Formula	Space group	System	Theory	Remark	Result
TiSi	Pnma	off-center P on Ti's site	PBEsol + defect scattering theory	not checked against measurements; only the initial slope, as a whole at.% may add far less	direction-averaged residual resistivity per atomic percent in the dilute limit 41.6 μΩ cm per at.%
PCl3 adsorbed on hydroxylated monoclinic ZrO2(-111), with 4.5 bridging OH per nm²	-	coverage 0.75 per nm², intact	rev-vdW-DF2//r²SCAN+rVV10	not checked against measurements; at best metastable, as a reacted form is lower in r2SCAN+rVV10	adsorption energy (negative if bound) -0.67 eV
diplatinum silicide	I4/mmm	Pt-rich by 0.2 at.%	PBEsol + dilute-defect thermodynamics	the same calculation in r2SCAN missed its lab check on diffusion in compounds	in-plane (⟂ c) effective diffusion activation energy at 300 °C, Pt vacancy mechanism, including formation and migration terms 3.24 eV; Q_eff for basal-plane diffusion via divacancies at 300 °C, E_f + Em 2.87 eV; Ea,eff(Pt_i, basal, 300 °C), formation + migration 2.89 eV; Ea,eff(Si_i, basal, 300 °C), formation + migration 5.29 eV
gas-phase reaction Ru(dmbd)(CO)3 → Ru(dmbd)(CO)2 + CO	-	dmbd: 2,3-dimethylbutadiene	CCSD(T)//PBE0-D3(BJ)	-	bond dissociation energy at 298 K (as an enthalpy) 167.0 kJ mol⁻¹
hydroxylated w-ZnO(0001) with a bridging OH coverage of 5.6 nm⁻²	-	C atom (in C2F3O2; bonded to 3 F and C) of the adsorbed product of the step OH* + CF3COOH → O2CCF3* + H2O, adsorption density 0.92 nm⁻²	PBEsol ΔSCF on r²SCAN+rVV10 geometries	not checked against measurements; the slab has an unscreened polarization field; the product may have lower forms; less sure, as electrons probably drifted into a level that the hole pulls down	C 1s core-level shift with respect to C bound to 3 F and another C in gaseous CF3COOH -3.09 eV
hydrogenated amorphous silicon carbonitride (SiCN:H) with 21% H (modelled as Si46N32C26H28)	-	one Ne atom, at one cell's bottleneck, in a ring of 11 Si, 5 C and 6 N atoms, centred 1.83 Å from the nearest atom of the undisturbed glass, closest contact Ne to H 1.97 Å, at the transition state	r²SCAN+rVV10	the glass is a bond-switching model	q_Bader(Ne) -0.04 e; maximum atomic displacement of the glass 0.15 angstrom; strain energy E_strain of the host glass 0.07 eV
SiCl3CH3(ads) on NbSi2(10-12) with Si termination	-	-	r²SCAN+rVV10//rev-vdW-DF2	the same calculation in rev-vdW-DF2 missed its lab check	adsorption energy E_ads (negative = bound) -0.43 eV; reaction energy of formation from gaseous CH4, SiH4, HCl and H2 -2.92 eV
gaseous PH2F	-	-	PBE0-D3(BJ)	-	electric dipole moment 1.32 D; E_HOMO -7.88 eV; calculated HOMO-LUMO energy gap 6.89 eV; zero-point vibrational correction 51.2 kJ mol⁻¹; S⦵(298 K) 244 J/(mol K); harmonic ν̃ of the most intense IR band 816 1/cm
(01-12) facet of InF3	-	reaction In(HCOO)* + 2 F* → In vacancy + InF2(HCOO)(g) at a top In atom (originally bonded to 6 F), simulation cell with a 1.17 nm² cross-section parallel to the surface	ωB97M-V//r²SCAN+rVV10	not checked against measurements	energy required for desorption of the etch product 4.92 eV
Si(100)-(2×1), with one H on each dimer atom	-	etch step Cl2(g) → Cl (on a further Si) + Cl (on the site's own Si and its neighbour Si), with the surface's Si-Si (the named bond) parted (the first reaction of Cl2 near the Si-Si dimer bond of (*Si)2(*SiH)SiCl), 1.18 nm² cell	transition-state theory on HSE06-D3(BJ)//r²SCAN+rVV10	r2SCAN+rVV10 missed its lab check on barriers; another bond may react more easily	log10(rate/s⁻¹) per free site, from the gas at 1 Torr and 25 °C -2.8; log10(rate/s⁻¹) per free site, from the gas at 1 Torr and 250 °C -0.4; log10(rate/s⁻¹) per free site, from the gas at 1 Torr and 600 °C 1.0; log10 k (k in s⁻¹) at 25 °C, starting from the adsorbed state 2.5; log10 k (k in s⁻¹) at 250 °C, starting from the adsorbed state 6.7; log10 k (k in s⁻¹) at 600 °C, starting from the adsorbed state 8.9
amorphous InGaZnO4 quenched at 3 K/ps	-	O atom (bonded to 2 In and 1 Zn; 2.64 Å from the defect) at interstitial H (charge +1; as a hydroxyl; nearest metals Ga at 2.5 Å, Zn at 2.7 Å, Zn at 2.7 Å, In at 2.8 Å and Zn at 2.8 Å)	DFT-r2SCAN	such values missed their lab check; a learned potential made the glass	¹⁷O quadrupolar coupling constant C_Q 4.77 MHz; asymmetry parameter of the nuclear quadrupole interaction 0.40
monoclinic HfO2, space group P21/c	-	in-plane cell vectors of the polar phase's (011) plane scaled by -2% biaxial strain, own orientation of lowest energy	DFT (LDA)	not checked against measurements	minimum pseudocubic lattice parameter 5.076 angstrom; intermediate pseudocubic lattice parameter 5.079 angstrom; pseudocubic long-axis length 5.320 angstrom
amorphous In-Ga-Zn oxide (In:Ga:Zn = 2:1:2)	-	O atom (of a hydroxyl; neighbours Zn at 2.04 Å (which has 4 O), In at 2.23 Å (5 O), In at 2.41 Å (4 O); H at 0.984 Å; 0.98 Å from the defect) at interstitial H (charge -1; as a hydroxyl; nearest metals Zn at 2.6 Å, In at 2.7 Å, In at 2.7 Å, Zn at 2.9 Å and In at 2.9 Å)	LAK ΔSCF on r²SCAN geometries	a learned potential made the glass; it may ionize in a larger cell; metals trap two of the electrons, and in HSE06 such forms are almost never as stable as charge +1; without the cell's charged background, about 0.2 eV higher per unit of positive charge	O 1s core-level binding energy shift relative to the O average in the defect-free film 1.04 eV
4H-silicon carbide	-	nearest-neighbor H_i–C_Si pair, Si_k site, net magnetic moment 1 μB when the charge is 0 and 0 μB when it is -1	DFT-HSE06	such values missed their lab check	FWHM at 0 K of the luminescence from hole capture by a centre of charge -1 0.37 eV
shorted capacitor of wurtzite Al0.67Sc0.33N (0001) on Ti-ended TiN(111) and under Ru(0001)	-	8 cation planes thick, ordered alloy with zigzag chains of the rarer cation, rock-salt TiN and hcp Ru strained to fit the film, abrupt single-domain model, polarized away from the top interface	TASK on r²SCAN+rVV10 geometries	not checked against measurements; the bottom electrode is strained by up to 5.6%	out-of-plane internal field E_int in the film (positive if parallel to the polarization) 0.4 MV/cm
GaMe2(OiPr) adsorbed on hydroxylated α-Al2O3(0001), with 15.3 bridging OH per nm²	-	not dissociated, surface concentration 0.73E14 cm-2	r²SCAN+rVV10 in VASP	not checked against measurements; counts from the monomer, though the vapour can be largely dimers	adsorption energy (negative if bound) -1.84 eV
bare Cu(111) slab	-	reaction Hf(NMe2)4 → Hf(NMe2)3* + NMe2* (Hf(NMe2)4 = tetrakis(dimethylamido)hafnium) at a full inhibitor layer of butylamine (bound by BuNH2 → C4H10N* + ½ H2; 6.1 per nm²), less one molecule per cell,, 1.48 nm² slab cell, gas phase at 10 Pa	transition-state theory on optB88-vdW//r²SCAN+rVV10	not checked against measurements; a surface atom is drawn up, over an unknown barrier; from a constrained structure, not a true saddle; the final products' energy is unknown; the inhibitors move aside, over an unknown barrier; with estimated vibrations	log₁₀ of the net reaction rate per surface site (s⁻¹) at 150 °C, side reactions ignored -39.5; log₁₀ of the net reaction rate per surface site (s⁻¹) at 250 °C, side reactions ignored -33.0; log₁₀ of the net reaction rate per surface site (s⁻¹) at 350 °C, side reactions ignored -28.5
*Al(CH3)2Cl → *Al(CH3)2 + *Cl over Rh(211)	-	-	harmonic transition-state theory on RPBE//rev-vdW-DF2	it probably has a faster way to split	log₁₀ of the forward rate constant kf (s⁻¹) at 200 °C 11.5; log₁₀ of the forward rate constant kf (s⁻¹) at 300 °C 11.6; log₁₀ of the forward rate constant kf (s⁻¹) at 400 °C 11.7; log10 kb (s⁻¹ per site, unit coverages) at 300 °C 10.5; log10 γ at 300 °C, γ = reaction probability per gas-surface collision 0.0
the gas-phase reaction AsBr3 + NH3 → AsBr2(NH2) + HBr	-	-	PBE0-D3(BJ)	not checked against measurements; the saddle lies below the separated products; the barrier from the reactants' complex may be much higher	ΔH‡ (298 K), one step, relative to separated reactants 31.0 kJ mol⁻¹; single-step activation entropy from isolated reactants at T = 298 K, p = 1 bar -140 J/(mol K)
alpha-MoSi2	I4/mmm	Al on Mo's site	DFT-PBEsol	not checked against measurements	Ω_rel 3.6 Å³; strain derivative of the formation energy under tensile biaxial strain in the (001) plane -122 meV/%; slope of defect formation energy vs. axial tensile strain, uniaxial stress in the [100] direction -45 meV/%
CCCC adsorbed on Mo(110)	-	-	rev-vdW-DF2	-	q_Bader(ads) -2.26 e; adsorption-induced work function shift Δφ for a surface area of 1.12 nm² per adsorbate 0.15 eV; ω_max of the adsorbate (harmonic) 1414 1/cm
In-Ga-O in the amorphous phase (In:Ga at. ratio 3:1)	-	In atom (bonded to 6 O; 2.21 Å from the defect) at an O vacancy (charge +2; the missing O was bonded to 4 In and 1 Ga; nearest metals Ga at 2.2 Å, In at 2.2 Å, In at 2.4 Å, In at 2.5 Å and In at 2.6 Å)	HSE06 on r²SCAN geometries	such values missed their lab check, which had only other elements; a learned potential made the glass; includes a lasting rearrangement of the glass	C_Q (e²qQ/h) of ¹¹⁵In -240 MHz
aqueous cleavage of the Si-O bond of Si(CH3)(OH)2-OSiH3 (a cluster model of a low-k organosilicate) by HF with acetic acid	-	associative reaction path, 1 M etchant as a preformed complex, 3 added explicit waters	ωB97M-V/C-PCM//B3LYP-D4	this method missed its lab check	ΔG of the reactant complex vs. separated reactants (25 °C) 21.4 kJ mol⁻¹; relative Gibbs energy of TS1 (Si-F formation, 25 °C, separated reactants taken as zero) 67.1 kJ mol⁻¹; Gibbs free energy of the first intermediate (adduct) relative to the separated reactants at 25 °C 57.4 kJ mol⁻¹; relative Gibbs energy of the adduct INT2 (25 °C, separated reactants as zero) 28.3 kJ mol⁻¹; ΔG of TS3 vs. separated reactants (Si-O bond breaking, 2 H transfers, 25 °C) 53.6 kJ mol⁻¹; relative Gibbs energy of the post-reaction complex (25 °C, separated reactants as zero) 11.4 kJ mol⁻¹
clean W(110) vs. a-Si3N4 bearing 4.3 NH2/nm² and 4.3 NH/nm²	-	initial uptake of Hf(NO3)4 after the inhibitor acetic acid (100 Pa; a layer with a one-molecule gap in each cell wherever it stays), precursor pressure of 10 Pa	transition-state theory on optB88-vdW//r²SCAN+rVV10 (no better than guessing on published processes)	r2SCAN+rVV10 missed its lab check on sticking probabilities; first steps on ideal surfaces, not a film's selectivity; one patch of a glass that a learned potential made; the slab has a lower form; this approach missed its lab check on selectivity; uptake on W(110) is rough	log10 of the uptake rate ratio of W(110) to Si3N4 at 250 °C 5.6; log10 of the uptake rate ratio of W(110) to Si3N4 at 350 °C 5.8